DFT results

compound	system	functional	remark	result
the reaction Ru(tmm)* + O* → Ru(CH2C(CH)CH2)* + OH* on Ru(0001)	tmm: trimethylenemethane	RPBE//rev-vdW-DF2	this method puts whole depositions too far uphill	reaction energy relative to isolated adsorbed species, without coadsorbate interactions 0.27 eV
bare (010) surface of NiSi (space group Pnma, b < a and b < c)	C atom (bonded to 3 H and Zn) of intact adsorbed ZnMe2, coverage 0.89 per nm²	RPBE ΔSCF on r2SCAN+rVV10 geometries	not checked against measurements; the thin slab distorts; the surface is metastable, as it has a lower form; at best metastable, as a reacted form is lower	core-level C 1s binding-energy shift (relative to C bonded to 3 H and Zn in gaseous ZnMe2, after adding the adsorbate-free surface's work function) -2.20 eV
amorphous oxide with a metal composition of In:Ga:Zn = 10:1:1	O atom (bonded to 4 In; 3.25 Å from the defect) at interstitial H (charge -1; as a hydroxyl; nearest metals In at 2.6 Å, In at 2.6 Å, In at 2.8 Å, In at 2.9 Å and In at 3.0 Å)	DFT (r2SCAN)	not checked against measurements; a learned potential made the glass; it may ionize in a larger cell; metals trap two of the electrons, and in HSE06 such forms are almost never as stable as charge +1; includes a lasting rearrangement of the glass; without the cell's charged background, about 0.2 eV higher per unit of positive charge; with the core hole its sign may differ	O 1s BE shift (initial state only) vs. mean O BE of the defect-free film -0.17 eV; initial-state ΔBE(O 1s) vs. the same atom without the defect -0.12 eV
SiH3(NMe2) adsorbed on fluorinated rutile TiO2(110), with 5.2 terminal F and 5.2 bridging F per nm²	coverage 0.87 per nm², reacted: its Si on 2 F, rearranged, and in the adsorbate 1 Si-H bond opened and 1 N-H bond formed	r2SCAN+rVV10	not checked against measurements; electrons probably enter the slab's conduction band, so it's sensitive to the cell and method; depends on the slab's thickness; the surface is metastable, as it has a lower form; other products may be lower	reactive chemisorption energy, gas-phase reference (negative = exothermic) -3.39 eV
gas-phase reaction AlH2Cp → AlH + CpH	-	rev-vdW-DF2//PBE0-D3(BJ)	the same calculation in ωB97M-V missed its lab check on main-group barriers; the saddle lies below the separated products; a bond opens before this saddle, over an unknown barrier	Eyring activation enthalpy at 298 K (single step) 182.0 kJ mol⁻¹
the gas-phase reaction In(MeCp)3 → In(MeCp)2 + MeCp	-	a collision-limit estimate on ωB97M-V//PBE0-D3(BJ)	not checked against measurements; a species has a lower, rearranged form	upper-limit estimate of log10(k<sub>∞</sub> / s⁻¹) at T = 200 °C -1.5; upper-limit estimate of log10(k<sub>∞</sub> / s⁻¹) at T = 300 °C 2.5; upper-limit estimate of log10(k<sub>∞</sub> / s⁻¹) at T = 400 °C 5.3
isolated neutral Si–P atom pair	lowest electronic state found, head-on collision, by centre-of-mass energy	scalar-relativistic LDA	not checked against measurements	distance of closest approach r<sub>0</sub> at E = 1000 eV 0.404 angstrom; distance of closest approach r<sub>0</sub> at E = 3000 eV 0.2444 angstrom
amorphous oxide with a metal composition of In:Ga:Zn = 2:3:1	In atom (bonded to 5 O; to 4 O without the defect; 2.53 Å from the defect) at interstitial H (charge -1; as a hydroxyl; nearest metals Zn at 2.4 Å, In at 2.5 Å, In at 2.5 Å, In at 2.6 Å and In at 2.9 Å)	HSE06 on r2SCAN geometries	such values missed their lab check, which had only other elements; a learned potential made the glass; metals trap two of the electrons, and in HSE06 such forms are almost never as stable as charge +1; includes a lasting rearrangement of the glass	¹¹⁵In nuclear quadrupole coupling constant (C_Q) 265 MHz
decomposition of adsorbed Ir(PF<sub>3</sub>)<sub>3</sub> to adsorbed Ir(PF<sub>3</sub>)<sub>2</sub> and adsorbed PF<sub>3</sub> on the Ir(111) surface	-	optB88-vdW//rev-vdW-DF2	the same calculation in rev-vdW-DF2 missed its lab check; no saddle, as the path falls straight to the products	maximum energy along the proposed reaction path, relative to the adsorbed reactant 0.11 eV
bare RuAl(110)	surface Ru atom (bonded to 6 Al and 4 Ru, and to Cl of the adsorbate; level with the adsorbate-free surface's top heavy atom; one of 2 alike) beside reacted InCl3 (split into ClIn (on Ru) and 2 × Cl (on Al and Ru)), coverage 1.00 per nm²	r2SCAN ΔSCF on r2SCAN+rVV10 geometries	its lab check passed, but had no case like this; other products may be lower	E<sub>B</sub>(Ru 3d5/2) − E<sub>B</sub>(substrate Ru 3d5/2) 0.00 eV; Ru 3d5/2 CLS in the initial-state approximation, relative to the substrate peak 0.10 eV; final-state component of the Ru 3d5/2 CLS (referenced to the substrate line) -0.10 eV
Mo(110) surface reaction step Zn(C<sub>2</sub>H<sub>5</sub>)<sub>2</sub>(s) + MoF<sub>5</sub>(s) → Zn(C<sub>2</sub>H<sub>5</sub>)<sub>2</sub>F(s) + MoF<sub>4</sub>(s), with (s) denoting an adsorbed surface species	-	rev-vdW-DF2	this method missed its lab check; no saddle, as the path falls straight to the products; the top lies below the separated reactants or products	energy barrier of the proposed pathway from the isolated adsorbed reactants -0.05 eV
amorphous WO<sub>3</sub> with 4.1 × 10¹⁴ OH/cm² (model of W native oxide)	reaction AcOH → OAc* + H* (by O-H scission; AcOH = acetic acid), 1.46 nm² cell, gas at 10 Pa	transition-state theory on ωB97M-V//r2SCAN+rVV10	r2SCAN+rVV10 missed its lab check on sticking probabilities; a higher saddle may lie on the way; an unconfirmed saddle; one patch of a glass that a learned potential made; the product can fall back, so it assumes a further step that takes 1 s; with estimated vibrations	log10(net TOF / s⁻¹) at 150 °C, without competing reactions -4.0; log10(net TOF / s⁻¹) at 250 °C, without competing reactions -5.6; log10(net TOF / s⁻¹) at 350 °C, without competing reactions -6.7; log10(net TOF / s⁻¹) at 450 °C, without competing reactions -7.5
gas-phase dissociation Ag(allyl)⁺ → Ag + allyl⁺	-	ωB97M-V//ωB97X-D3(BJ)	not checked against measurements	fragmentation energy at 0 K 2.31 eV
N/Ti-terminated TiN(100) with adsorbed HCHO	-	detailed balance with unit sticking on r2SCAN+rVV10//rev-vdW-DF2	the same calculation in rev-vdW-DF2 missed its lab check on binding energies	log10(k<sub>d</sub>/s⁻¹) for desorption at 200 °C 0.1; log10(k<sub>d</sub>/s⁻¹) for desorption at 300 °C 3.0; log10(k<sub>d</sub>/s⁻¹) for desorption at 400 °C 5.1
(122) twin in C54 TiSi<sub>2</sub>	with a the shortest axis and c the longest	DFT (r2SCAN)	not checked against measurements	separation energy 2.63 J m-2
amorphous indium-zinc oxide (1:2 In:Zn)	In atom (neighbours O at 2.06, 2.08, 2.14, 2.19 and 2.20 Å; nearest metal In at 3.19 Å; 2.48 Å from the defect) at interstitial H (charge 0; as H on metal; nearest metals Zn at 1.7 Å, In at 2.1 Å, In at 2.5 Å, Zn at 2.9 Å and Zn at 3.0 Å)	HSE06 on r2SCAN geometries	a learned potential made the glass; the structure isn't a minimum in HSE06; this method's Ga and In couplings were 30 to 70% too small in two measured radicals; the isotropic part lacks core polarization; this form is never the stable one in HSE06	isotropic part of the ¹¹⁵In hyperfine tensor -71.4 MHz; A<sub>min</sub>(¹¹⁵In) (hyperfine principal value of smallest magnitude) -68.9 MHz; principal ¹¹⁵In hyperfine coupling constant of intermediate magnitude -71.5 MHz; principal value of A(¹¹⁵In) with the largest magnitude -73.8 MHz